According to r2SCAN, a neutral Ba vacancy (9-fold site) in Ba5Al5P in P-6m2 (44-atom cell) has an average nearest-neighbor outward relaxation at the defect site of -0.049 Å and a largest displacement of a host atom of 0.256 Å.
According to r2SCAN, a neutral Cu-on-Ag antisite (next to 6 Ag, 2 Al and 4 Cu) in orthorhombic Al2CuAg2 in Imm2 (35-atom supercell) has an average nearest-neighbor outward relaxation at the defect site of -0.057 Å and a largest displacement of a host atom of 0.073 Å.
According to r2SCAN, a neutral Al-site vacancy in orthorhombic AlGa2ScN4 in Cmmm (32-atom supercell) has an average nearest-neighbor outward relaxation at the defect site of 0.156 Å and a largest displacement of a host atom of 0.200 Å.
According to r2SCAN, a neutral H vacancy in HCrO2 in Cc (32-atom cell) has an average nearest-neighbor outward relaxation at the defect site of 0.160 Å and a largest displacement of a host atom of 0.167 Å.